Calculated properties

Formula, Space group, Functional, Bulk modulus B [GPa]
V2OF8, P-1, r2SCAN+U+rVV10, 21
Pd₅Tl, "Pmm2, No. 25", DFT (r2SCAN), 156